LuTl3 in Pm-3m, r2SCAN structure by r2SCAN + Boltzmann transport with a constant mean free path (remark: this method missed its lab check; the bands' parts of the mean Hall coefficient nearly cancel, so unequal scattering could change even its sign) → ordinary weak-field Hall coefficient at 295 K (negative if electron-like) -0.174 ×10⁻¹⁰ m³/C
Pd5Bi2 in C2/m, r2SCAN structure, axes b < c < a by HSE06 + Boltzmann transport with a constant relaxation time (remark: the same calculation in r2SCAN missed its lab check on Hall coefficients for a constant mean free path) → ordinary weak-field Hall coefficient at 295 K (negative if electron-like) (averaged over directions) 0.444 ×10⁻¹⁰ m³/C
Pt3O4 in Pm-3n, r2SCAN structure by r2SCAN + SOC + Boltzmann transport with a constant mean free path (remark: the same calculation in r2SCAN missed its lab check) → ordinary weak-field Hall coefficient at 295 K (negative if electron-like) 1.01 ×10⁻¹⁰ m³/C
Hf6NiSb2 in No. 189, DFT-r2SCAN optimised crystal structure by PBEsol + Boltzmann transport with a constant mean free path (remark: the same calculation in r2SCAN missed its lab check; so anisotropic that a polycrystal's value can lie far from the mean) → ordinary weak-field Hall coefficient at 295 K (negative if electron-like) (field along a) -1.31 ×10⁻¹⁰ m³/C, ordinary weak-field Hall coefficient at 295 K (negative if electron-like) (field along c) 55.3 ×10⁻¹⁰ m³/C, ordinary weak-field Hall coefficient at 295 K (negative if electron-like) (averaged over directions) 17.6 ×10⁻¹⁰ m³/C
L21 AlNi2Ta, DFT-r2SCAN optimised crystal structure by PBEsol + Boltzmann transport with a constant mean free path (remark: the same calculation in r2SCAN missed its lab check; the lattice has imaginary phonons at 295 K in one or more functionals) → ordinary weak-field Hall coefficient at 295 K (negative if electron-like) 2.77 ×10⁻¹⁰ m³/C
NbPS in No. 71, r2SCAN-optimized geometry with lattice parameters a < b < c by r2SCAN + SOC + Boltzmann transport with a constant relaxation time (remark: the same calculation in r2SCAN missed its lab check on Hall coefficients for a constant mean free path; so anisotropic that a polycrystal's value can lie far from the mean) → ordinary weak-field Hall coefficient at 295 K (negative if electron-like) (field along a) 1.30 ×10⁻¹⁰ m³/C, ordinary weak-field Hall coefficient at 295 K (negative if electron-like) (field along b) -8.29 ×10⁻¹⁰ m³/C, ordinary weak-field Hall coefficient at 295 K (negative if electron-like) (field along c) -3.56 ×10⁻¹⁰ m³/C, ordinary weak-field Hall coefficient at 295 K (negative if electron-like) (averaged over directions) -3.52 ×10⁻¹⁰ m³/C
LiSe2Zr in No. 164, DFT-r2SCAN optimised crystal structure by HSE06 + Boltzmann transport with a constant mean free path (remark: the same calculation in r2SCAN missed its lab check; the lattice has imaginary phonons at 295 K in one or more functionals; so anisotropic that a polycrystal's value can lie far from the mean) → ordinary weak-field Hall coefficient at 295 K (negative if electron-like) (field along a) -2.09 ×10⁻¹⁰ m³/C, ordinary weak-field Hall coefficient at 295 K (negative if electron-like) (field along c) -4.02 ×10⁻¹⁰ m³/C, ordinary weak-field Hall coefficient at 295 K (negative if electron-like) (averaged over directions) -2.74 ×10⁻¹⁰ m³/C
Au5Sr in No. 191, DFT-r2SCAN optimised crystal structure by HSE06 + Boltzmann transport with a constant mean free path (remark: the same calculation in r2SCAN missed its lab check) → ordinary weak-field Hall coefficient at 295 K (negative if electron-like) (field along a) -2.35 ×10⁻¹⁰ m³/C, ordinary weak-field Hall coefficient at 295 K (negative if electron-like) (field along c) -4.62 ×10⁻¹⁰ m³/C, ordinary weak-field Hall coefficient at 295 K (negative if electron-like) (averaged over directions) -3.11 ×10⁻¹⁰ m³/C
GePtSc in No. 62, DFT-r2SCAN optimised structure, b_0 < a_0 < c_0 by LAK + Boltzmann transport with a constant relaxation time (remark: the same calculation in r2SCAN missed its lab check on Hall coefficients for a constant mean free path; so anisotropic that a polycrystal's value can lie far from the mean) → ordinary weak-field Hall coefficient at 295 K (negative if electron-like) (field along a) 7.22 ×10⁻¹⁰ m³/C, ordinary weak-field Hall coefficient at 295 K (negative if electron-like) (field along b) 2.32 ×10⁻¹⁰ m³/C, ordinary weak-field Hall coefficient at 295 K (negative if electron-like) (field along c) 2.56 ×10⁻¹⁰ m³/C, ordinary weak-field Hall coefficient at 295 K (negative if electron-like) (averaged over directions) 4.03 ×10⁻¹⁰ m³/C
CaCdPb in No. 189, DFT-r2SCAN optimised crystal structure by PBEsol + Boltzmann transport with a constant mean free path (remark: the same calculation in r2SCAN missed its lab check; a component's sign depends on the scattering that is assumed) → ordinary weak-field Hall coefficient at 295 K (negative if electron-like) (field along a) -13.7 ×10⁻¹⁰ m³/C, ordinary weak-field Hall coefficient at 295 K (negative if electron-like) (field along c) 2.25 ×10⁻¹⁰ m³/C, ordinary weak-field Hall coefficient at 295 K (negative if electron-like) (averaged over directions) -8.39 ×10⁻¹⁰ m³/C
Al2LiPt in No. 225, DFT-r2SCAN optimised crystal structure by PBEsol + Boltzmann transport with a constant mean free path (remark: the same calculation in r2SCAN missed its lab check) → ordinary weak-field Hall coefficient at 295 K (negative if electron-like) 2.27 ×10⁻¹⁰ m³/C
CrB-type BTa, r2SCAN-optimized geometry with lattice parameters c < a < b by PBEsol + Boltzmann transport with a constant relaxation time (remark: the same calculation in r2SCAN missed its lab check on Hall coefficients for a constant mean free path) → ordinary weak-field Hall coefficient at 295 K (negative if electron-like) (field along a) -5.04 ×10⁻¹⁰ m³/C, ordinary weak-field Hall coefficient at 295 K (negative if electron-like) (field along b) -4.51 ×10⁻¹⁰ m³/C, ordinary weak-field Hall coefficient at 295 K (negative if electron-like) (field along c) -9.20 ×10⁻¹⁰ m³/C, ordinary weak-field Hall coefficient at 295 K (negative if electron-like) (averaged over directions) -6.25 ×10⁻¹⁰ m³/C
OTi2Zr in No. 65, r2SCAN-optimized geometry with lattice parameters c < a < b by HSE06 + Boltzmann transport with a constant relaxation time (remark: the same calculation in r2SCAN missed its lab check on Hall coefficients for a constant mean free path; the mean Hall coefficient's sign depends on the scattering that is assumed) → ordinary weak-field Hall coefficient at 295 K (negative if electron-like) (field along a) -2.41 ×10⁻¹⁰ m³/C, ordinary weak-field Hall coefficient at 295 K (negative if electron-like) (field along b) 5.28 ×10⁻¹⁰ m³/C, ordinary weak-field Hall coefficient at 295 K (negative if electron-like) (field along c) -1.12 ×10⁻¹⁰ m³/C, ordinary weak-field Hall coefficient at 295 K (negative if electron-like) (averaged over directions) 0.585 ×10⁻¹⁰ m³/C
In2LiPd in No. 225, DFT-r2SCAN optimised crystal structure by PBEsol + Boltzmann transport with a constant mean free path (remark: the same calculation in r2SCAN missed its lab check) → ordinary weak-field Hall coefficient at 295 K (negative if electron-like) 0.598 ×10⁻¹⁰ m³/C
LaPd2Ga3 in P6/mmm, r2SCAN structure by r2SCAN + SOC + Boltzmann transport with a constant mean free path (remark: the same calculation in r2SCAN missed its lab check) → ordinary weak-field Hall coefficient at 295 K (negative if electron-like) (field along a) 1.29 ×10⁻¹⁰ m³/C, ordinary weak-field Hall coefficient at 295 K (negative if electron-like) (field along c) 1.17 ×10⁻¹⁰ m³/C, ordinary weak-field Hall coefficient at 295 K (negative if electron-like) (averaged over directions) 1.25 ×10⁻¹⁰ m³/C
NSn3Zr5 in No. 193, DFT-r2SCAN optimised crystal structure by r2SCAN + Boltzmann transport with a constant mean free path (remark: this method missed its lab check) → ordinary weak-field Hall coefficient at 295 K (negative if electron-like) (field along a) 4.68 ×10⁻¹⁰ m³/C, ordinary weak-field Hall coefficient at 295 K (negative if electron-like) (field along c) 10.7 ×10⁻¹⁰ m³/C, ordinary weak-field Hall coefficient at 295 K (negative if electron-like) (averaged over directions) 6.69 ×10⁻¹⁰ m³/C
Os2B3 in P63/mmc, r2SCAN structure by PBEsol + Boltzmann transport with a constant mean free path (remark: the same calculation in r2SCAN missed its lab check) → ordinary weak-field Hall coefficient at 295 K (negative if electron-like) (field along a) 6.14 ×10⁻¹⁰ m³/C, ordinary weak-field Hall coefficient at 295 K (negative if electron-like) (field along c) -2.88 ×10⁻¹⁰ m³/C, ordinary weak-field Hall coefficient at 295 K (negative if electron-like) (averaged over directions) 3.13 ×10⁻¹⁰ m³/C
InLi2Mg in No. 225 by PBEsol + Boltzmann transport with electron-phonon scattering (remark: the same calculation in r2SCAN missed its lab check on Hall coefficients for a constant mean free path) → ordinary weak-field Hall coefficient at 295 K (negative if electron-like) 1.37 ×10⁻¹⁰ m³/C, phonon-limited Hall mobility at 295 K 15 cm²/(V s)
AuGa in No. 62, DFT-r2SCAN optimised structure, b_0 < a_0 < c_0 by LAK + Boltzmann transport with a constant mean free path (remark: the same calculation in r2SCAN missed its lab check; so anisotropic that a polycrystal's value can lie far from the mean) → ordinary weak-field Hall coefficient at 295 K (negative if electron-like) (field along a) 0.739 ×10⁻¹⁰ m³/C, ordinary weak-field Hall coefficient at 295 K (negative if electron-like) (field along b) -1.15 ×10⁻¹⁰ m³/C, ordinary weak-field Hall coefficient at 295 K (negative if electron-like) (field along c) -0.189 ×10⁻¹⁰ m³/C, ordinary weak-field Hall coefficient at 295 K (negative if electron-like) (averaged over directions) -0.199 ×10⁻¹⁰ m³/C
Cu3Au-type NaPb3, DFT-r2SCAN optimised crystal structure by PBEsol + Boltzmann transport with a constant relaxation time (remark: the same calculation in r2SCAN missed its lab check on Hall coefficients for a constant mean free path) → ordinary weak-field Hall coefficient at 295 K (negative if electron-like) -1.04 ×10⁻¹⁰ m³/C
Au2Sn2Sr in No. 129, DFT-r2SCAN optimised crystal structure by LAK + Boltzmann transport with a constant mean free path (remark: the same calculation in r2SCAN missed its lab check) → ordinary weak-field Hall coefficient at 295 K (negative if electron-like) (field along a) 4.84 ×10⁻¹⁰ m³/C, ordinary weak-field Hall coefficient at 295 K (negative if electron-like) (field along c) -1.26 ×10⁻¹⁰ m³/C, ordinary weak-field Hall coefficient at 295 K (negative if electron-like) (averaged over directions) 2.81 ×10⁻¹⁰ m³/C
Ni3Si4Zr2 in No. 64, r2SCAN-optimized geometry with lattice parameters a < c < b by HSE06 + Boltzmann transport with a constant relaxation time (remark: the same calculation in r2SCAN missed its lab check on Hall coefficients for a constant mean free path; a component's sign depends on the scattering that is assumed; so anisotropic that a polycrystal's value can lie far from the mean) → ordinary weak-field Hall coefficient at 295 K (negative if electron-like) (field along a) 15.2 ×10⁻¹⁰ m³/C, ordinary weak-field Hall coefficient at 295 K (negative if electron-like) (field along b) 2.65 ×10⁻¹⁰ m³/C, ordinary weak-field Hall coefficient at 295 K (negative if electron-like) (field along c) 1.31 ×10⁻¹⁰ m³/C, ordinary weak-field Hall coefficient at 295 K (negative if electron-like) (averaged over directions) 6.38 ×10⁻¹⁰ m³/C
β-LiPb, DFT-r2SCAN optimised crystal structure by HSE06 + Boltzmann transport with a constant mean free path (remark: the same calculation in r2SCAN missed its lab check; the lattice has imaginary phonons at 295 K in one or more functionals) → ordinary weak-field Hall coefficient at 295 K (negative if electron-like) -0.104 ×10⁻¹⁰ m³/C
AuCd-type IrMo, DFT-r2SCAN optimised structure, b_0 < a_0 < c_0 by r2SCAN + SOC + Boltzmann transport with a constant relaxation time (remark: the same calculation in r2SCAN missed its lab check on Hall coefficients for a constant mean free path) → ordinary weak-field Hall coefficient at 295 K (negative if electron-like) (field along a) 2.07 ×10⁻¹⁰ m³/C, ordinary weak-field Hall coefficient at 295 K (negative if electron-like) (field along b) 2.66 ×10⁻¹⁰ m³/C, ordinary weak-field Hall coefficient at 295 K (negative if electron-like) (field along c) 1.03 ×10⁻¹⁰ m³/C, ordinary weak-field Hall coefficient at 295 K (negative if electron-like) (averaged over directions) 1.92 ×10⁻¹⁰ m³/C